Calculated properties

formula	space group	system	theory	remark	result
CdO (cadmium oxide)	#225	(001) slab, 20.9 Å thick film	WC	-	N(E) within ~0.2 eV of EF 0.047 states/eV per atom
ZrRuNiSi2	I-4m2	(100) surface, 7.7 Å film	GGA-PBE	-	N(E) within ~0.2 eV of EF 0.763 states/eV per atom
HfVN2 (hafnium vanadium nitride)	#187	(11-20) slab, 8.8 Å thick film	GGA-PBE	-	N(E) within ~0.2 eV of EF 0.529 states/eV per atom
LaB12 (lanthanum boride)	#225	(001) slab, 3.8 Å thick film	r²SCAN	-	N(E) within ~0.2 eV of EF 0.173 states/eV per atom
Nb2C (niobium carbide)	-	thin film exposing the (100) face, ~11 Å thick	LDA	-	N(E) within ~0.2 eV of EF 0.742 states/eV per atom
intermetallic Au3In2Ga4	#164	-	GGA-PBE	-	N(E) within ~0.2 eV of EF 0.326 states/eV per atom
rock-salt ZrN	Fm-3m	(001) surface, 11.5 Å film	GGA-PBE	-	N(E) within ~0.2 eV of EF 0.353 states/eV per atom
ordered Zr0.5Ti0.5Si (100)	#31	3.7 Å thick film	r²SCAN	-	N(E) within ~0.2 eV of EF 0.588 states/eV per atom
MgAl	-	(11-20) film, about 9 Å thick ({110} on the underlying cubic axes)	GGA-PBE	-	N(E) within ~0.2 eV of EF 0.413 states/eV per atom
V2HfTa2C5 (vanadium hafnium tantalum carbide)	#71	(010) slab, 6.6 Å thick film	r²SCAN	-	N(E) within ~0.2 eV of EF 0.309 states/eV per atom
intermetallic NiCuAl2	#123	-	GGA-PBE	-	N(E) within ~0.2 eV of EF 0.229 states/eV per atom
FeCoO2 (iron cobalt oxide)	#123	(110) slab, 4.2 Å thick film	GGA-PBEsol	not the ground state; doubtful	N(E) within ~0.2 eV of EF 0.699 states/eV per atom
B33 ZrNi (010)	-	15.0 Å thick film	LDA	-	N(E) within ~0.2 eV of EF 0.913 states/eV per atom
NbMn	Cmmm	(010) surface, 8.9 Å film	LDA	-	N(E) within ~0.2 eV of EF 1.161 states/eV per atom; spin polarization near the Fermi level -3.06 %; largest local spin magnetic moment μ_spin 1.296 Bohr magnetons
rock-salt ScS (110)	#225	3.6 Å thick film	GGA-PBE	-	N(E) within ~0.2 eV of EF 1.035 states/eV per atom
1T-CrTe2	P-3m1	sheet, 1 layer	vdW-DF	-	N(E) within ~0.2 eV of EF 0.546 states/eV per atom; spin polarization near the Fermi level 61.80 %; largest local spin magnetic moment μ_spin 2.721 Bohr magnetons